Computed values

vitreous GeSe2, one triplet O2 molecule, at the limiting aperture of a single model cell, centered 2.47 Å from the closest atom of the undeformed glass, with a nearest contact of 3.01 Å from diffusant O to network Se
functional: rev-vdW-DF2 on r2SCAN+rVV10 geometries
remark: not checked against measurements; a learned potential made the glass; the search can miss sites where the gas takes an electron or reacts; the top is approximate, as no saddle converged
permeation energy barrier ΔE_perm (top of the easiest pathway through the glass, with the free gas as zero): 0.43 eV
diffusion barrier (highest point on the lowest-barrier path through the glass, relative to the lowest-energy site): 0.69 eV

a-SiC:H (42 at.% H, Si40C44H60), one CH4 molecule, at one cell's bottleneck, in a ring of 9 Si and 9 C atoms, centred 1.29 Å from the nearest atom of the undisturbed glass, closest contact H to H 1.69 Å
functional: PBE0-D3(BJ) on r2SCAN+rVV10 geometries
remark: not checked against measurements; the glass is a bond-switching model
permeation energy barrier ΔE_perm (top of the easiest pathway through the glass, with the free gas as zero): 2.42 eV
diffusion barrier (highest point on the lowest-barrier path through the glass, relative to the lowest-energy site): 2.39 eV

amorphous Al3O3N, one Ne atom, at one cell's bottleneck, in a ring of 5 Al, 1 N and 4 O atoms, centred 1.8 Å from the nearest atom of the undisturbed glass, closest contact Ne to O 2.22 Å
functional: PBE0-D3(BJ) on r2SCAN+rVV10 geometries
remark: not checked against measurements; a learned potential made the glass; bonds of the glass change
permeation energy barrier ΔE_perm (top of the easiest pathway through the glass, with the free gas as zero): 2.29 eV
diffusion barrier (highest point on the lowest-barrier path through the glass, relative to the lowest-energy site): 1.32 eV

vitreous LaAlO3, one Ar atom, at one cell's bottleneck, in a ring of 1 Al, 3 La and 4 O atoms, centred 1.14 Å from the nearest atom of the undisturbed glass, closest contact Ar to O 2.52 Å
functional: r2SCAN on r2SCAN+rVV10 geometries
remark: not checked against measurements; a learned potential made the glass; bonds of the glass change
permeation energy barrier ΔE_perm (top of the easiest pathway through the glass, with the free gas as zero): 3.95 eV
diffusion barrier (highest point on the lowest-barrier path through the glass, relative to the lowest-energy site): 2.55 eV

vitreous Na2Si2O5, one H2O molecule, at one cell's bottleneck, in a ring of 4 Na, 2 Si and 6 O atoms, centred 0.4 Å from the nearest atom of the undisturbed glass, closest contact H to O 1.60 Å
functional: r2SCAN+rVV10
remark: not checked against measurements; a learned potential made the glass; bonds of the glass change; for the intact gas, which may also react with the glass; a lower path may be missing
permeation energy barrier ΔE_perm (top of the easiest pathway through the glass, with the free gas as zero): 0.16 eV
diffusion barrier (highest point on the lowest-barrier path through the glass, relative to the lowest-energy site): 1.37 eV
ZPE correction to the permeation barrier: 0.12 eV

amorphous SnO2, one Ar atom, at one cell's bottleneck, in a ring of 5 Sn and 5 O atoms, centred 1.46 Å from the nearest atom of the undisturbed glass, closest contact Ar to O 2.46 Å
functional: PBE0-D3(BJ) on r2SCAN+rVV10 geometries
remark: not checked against measurements; a learned potential made the glass; bonds of the glass change
permeation energy barrier ΔE_perm (top of the easiest pathway through the glass, with the free gas as zero): 4.00 eV
diffusion barrier (highest point on the lowest-barrier path through the glass, relative to the lowest-energy site): 2.86 eV

amorphous SiO_x network with stoichiometry x = 1.5 (represented by Si44O66), one He atom, at one cell's bottleneck, in a ring of 7 Si and 7 O atoms, centred 2.3 Å from the nearest atom of the undisturbed glass, closest contact He to O 2.42 Å
functional: r2SCAN on r2SCAN+rVV10 geometries
remark: not checked against measurements; the glass is a bond-switching model
permeation energy barrier ΔE_perm (top of the easiest pathway through the glass, with the free gas as zero): 0.21 eV
diffusion barrier (highest point on the lowest-barrier path through the glass, relative to the lowest-energy site): 0.22 eV

vitreous ZnSnO3, one Ne atom, at the limiting aperture of a single model cell, centered 1.04 Å from the closest atom of the undeformed glass, with a nearest contact of 2.11 Å from diffusant Ne to network Zn
functional: r2SCAN+rVV10
remark: not checked against measurements; a learned potential made the glass; bonds of the glass change; the gas only turns or shifts at the saddle
permeation energy barrier ΔE_perm (top of the easiest pathway through the glass, with the free gas as zero): 1.98 eV
diffusion barrier (highest point on the lowest-barrier path through the glass, relative to the lowest-energy site): 1.52 eV
ZPE correction to the permeation barrier: 0.03 eV

vitreous Y2Si2O7, one Kr atom, at one cell's bottleneck, in a ring of 4 Y, 2 Si and 6 O atoms, centred 1.39 Å from the nearest atom of the undisturbed glass, closest contact Kr to O 2.71 Å
functional: r2SCAN+rVV10
remark: not checked against measurements; a learned potential made the glass; bonds of the glass change; a lower path may be missing
permeation energy barrier ΔE_perm (top of the easiest pathway through the glass, with the free gas as zero): 4.77 eV
diffusion barrier (highest point on the lowest-barrier path through the glass, relative to the lowest-energy site): 3.91 eV
ZPE correction to the permeation barrier: 0.02 eV

vitreous MgAl2O4, one Ne atom, at one cell's bottleneck, in a ring of 4 Al, 1 Mg and 5 O atoms, centred 1.38 Å from the nearest atom of the undisturbed glass, closest contact Ne to O 2.18 Å
functional: rev-vdW-DF2 on r2SCAN+rVV10 geometries
remark: not checked against measurements; a learned potential made the glass; bonds of the glass change
permeation energy barrier ΔE_perm (top of the easiest pathway through the glass, with the free gas as zero): 2.92 eV
diffusion barrier (highest point on the lowest-barrier path through the glass, relative to the lowest-energy site): 2.26 eV

a-Si:H with 10 at.% H (H12Si108 model), one Ar atom, at one cell's bottleneck, in a ring of 11 Si atoms, centred 2.18 Å from the nearest atom of the undisturbed glass, closest contact Ar to Si 2.61 Å
functional: rev-vdW-DF2 on r2SCAN+rVV10 geometries
remark: not checked against measurements; a learned potential made the glass
permeation energy barrier ΔE_perm (top of the easiest pathway through the glass, with the free gas as zero): 4.86 eV
diffusion barrier (highest point on the lowest-barrier path through the glass, relative to the lowest-energy site): 4.75 eV

vitreous MgSiO3, one H2O molecule, at the limiting aperture of a single model cell, centered 1.51 Å from the closest atom of the undeformed glass, with a nearest contact of 1.69 Å from diffusant H to network O
functional: r2SCAN+rVV10
remark: not checked against measurements; a learned potential made the glass; for the intact gas, which may also react with the glass; the gas reacts beyond the saddle; one of the path's saddles is unconfirmed, so the barrier may be too low; a lower path may be missing; the top is approximate, as no saddle converged
permeation energy barrier ΔE_perm (top of the easiest pathway through the glass, with the free gas as zero): 1.52 eV
diffusion barrier (highest point on the lowest-barrier path through the glass, relative to the lowest-energy site): 3.09 eV
ZPE correction to the permeation barrier: 0.14 eV

amorphous Al2SiO5, one Ne atom
functional: r2SCAN on r2SCAN+rVV10 geometries
remark: not checked against measurements; a learned potential made the glass
permeation energy barrier ΔE_perm (top of the easiest pathway through the glass, with the free gas as zero), median value for 5 cells: 1.74 eV

vitreous Nb2O5, one N2 molecule, at one cell's bottleneck, in a ring of 7 Nb and 7 O atoms, centred 1.93 Å from the nearest atom of the undisturbed glass, closest contact N to O 2.31 Å
functional: r2SCAN+rVV10
remark: not checked against measurements; a learned potential made the glass; bonds of the glass change
permeation energy barrier ΔE_perm (top of the easiest pathway through the glass, with the free gas as zero): 1.96 eV
diffusion barrier (highest point on the lowest-barrier path through the glass, relative to the lowest-energy site): 2.20 eV
ZPE correction to the permeation barrier: 0.07 eV

vitreous GeS2, one NH3 molecule, at the limiting aperture of a single model cell, centered 2.67 Å from the closest atom of the undeformed glass, with a nearest contact of 2.60 Å from diffusant H to network S
functional: r2SCAN+rVV10
remark: not checked against measurements; a learned potential made the glass; one of the path's saddles is unconfirmed, so the barrier may be too low; a lower path may be missing
permeation energy barrier ΔE_perm (top of the easiest pathway through the glass, with the free gas as zero): -0.03 eV
diffusion barrier (highest point on the lowest-barrier path through the glass, relative to the lowest-energy site): 1.26 eV
ZPE correction to the permeation barrier: 0.05 eV

vitreous Sc2O3, one triplet O2 molecule
functional: PBE0-D3(BJ) on r2SCAN+rVV10 geometries
remark: not checked against measurements; a learned potential made the glass; the search can miss sites where the gas takes an electron or reacts; for the intact gas, which may also react with the glass; may be too low, as a cell with no path isn't counted; in some cells what the saddle joins is unconfirmed, or the gas is partly an ion, which semilocal DFT favours, or some of the gas's spin passes to the glass, or a lower path may be missing, or the top is approximate, as no saddle converged, or one of the path's saddles is unconfirmed, so the barrier may be too low
permeation energy barrier ΔE_perm (top of the easiest pathway through the glass, with the free gas as zero), median value for 4 cells: 4.47 eV
migration barrier from the lowest-energy site to the highest saddle point on the most favorable path through the glass, median across 4 simulation cells: 2.73 eV

vitreous La2Si2O7, one Ne atom
functional: r2SCAN on r2SCAN+rVV10 geometries
remark: not checked against measurements; a learned potential made the glass; in some cells the energy may include a settling of the glass, or the top is approximate, as no saddle converged, or the gas only turns or shifts at the saddle
permeation energy barrier ΔE_perm (top of the easiest pathway through the glass, with the free gas as zero), median value for 5 cells: 1.51 eV

amorphous hydrogenated silicon carbonitride (a-SiCN:H) containing 21 at.% hydrogen (Si46N32C26H28 model), one Xe atom, at one cell's bottleneck, in a ring of 11 Si, 4 C and 7 N atoms, centred 1.66 Å from the nearest atom of the undisturbed glass, closest contact Xe to H 2.37 Å
functional: PBE0-D3(BJ) on r2SCAN+rVV10 geometries
remark: not checked against measurements; the glass is a bond-switching model; counted from a lower form of the glass
permeation energy barrier ΔE_perm (top of the easiest pathway through the glass, with the free gas as zero): 3.32 eV
diffusion barrier (highest point on the lowest-barrier path through the glass, relative to the lowest-energy site): 3.79 eV

vitreous TiSi2O6, one He atom, at one cell's bottleneck, in a ring of 3 Ti, 3 Si and 6 O atoms, centred 2.24 Å from the nearest atom of the undisturbed glass, closest contact He to O 2.38 Å
functional: r2SCAN on r2SCAN+rVV10 geometries
remark: not checked against measurements; a learned potential made the glass
permeation energy barrier ΔE_perm (top of the easiest pathway through the glass, with the free gas as zero): 0.32 eV
diffusion barrier (highest point on the lowest-barrier path through the glass, relative to the lowest-energy site): 0.33 eV